DFT results

According to r2SCAN and PBEsol+U, LiYbO2 (lithium ytterbium oxide) (space group I4_1/amd) has an optical permittivity ε_opt of 4.06, a refraction index of 2.02, an optical anisotropy Δn of 0.013, an optical reflectivity at photon energies below E_g of 0.114 and an electronic polarizability of 5.78 Å³ per formula unit.
According to DFT (r2SCAN), titanium dioxide-II (space group Pbcn) (evaluated at temperature T = 300 K) has an intragranular κ_lat along the a axis (grain size 100 nm) of 5.9 W m⁻¹ K⁻¹, a lattice contribution to the thermal conductivity along b within one grain of size 100 nm of 4.1 W m⁻¹ K⁻¹ and a lattice thermal conductivity κ_L of an individual 100 nm crystallite along the c axis of 6.9 W m⁻¹ K⁻¹.
According to DFT (r2SCAN), ZnSO4·H2O (space group C2/c) has a percentage lattice strain Δa/a at 1% volume dilatation of 0.13, a relative change in lattice constant b (%) for a volume expansion of 1% of 0.38 and a percent change in lattice parameter c per 1% change in volume of 0.30.
At the DFT (r2SCAN) level, LBO (lithium triborate) shows a position of the strongest infrared absorption band of 1253 cm^-1, an integrated intensity of the strongest infrared absorption band of 947 km/mol, a ΣI_IR of 7659 km/mol and a max. polar LO freq. of 1568 cm^-1.
According to r2SCAN and r2SCAN+rVV10, BeCN2 (space group Cm) has an optical permittivity ε_opt of 4.09, an ε_ion of 2.21, a refraction index of 2.02, an optical anisotropy Δn of 0.610, an optical reflectivity at photon energies below E_g of 0.114 and an electronic polarizability of 4.30 Å³ per formula unit.
At the HSE06 + SOC level, n-type carriers in LaSiP3 (space group P2_1/c) shows a largest ratio of power factor to scattering time at 300 K with a thermopower of at least 100 μV/K in magnitude of 3.3 ×10¹⁰ W/(m K² s).
At the r2SCAN + SOC level, n-type carriers in Sr5Ge2N6 (space group C2/c) shows a Seebeck coefficient at 900 K and a carrier concentration of 1e+18 cm⁻³ of -485 μV K⁻¹, a Seebeck coefficient at 900 K and a carrier concentration of 1e+19 cm⁻³ of -290 μV K⁻¹ and a Seebeck coefficient at 900 K and a carrier concentration of 1e+20 cm⁻³ of -117 μV K⁻¹.
At the DFT (r2SCAN) level, Ba2ZnB6O12 (space group P-1) shows an rms atomic displacement of barium per Cartesian direction at 298 K of 0.103 Å, an rms atomic displacement of zinc per Cartesian direction at 298 K of 0.105 Å, an rms atomic displacement of boron per Cartesian direction at 298 K of 0.102 Å and an rms atomic displacement of oxygen per Cartesian direction at 298 K of 0.118 Å.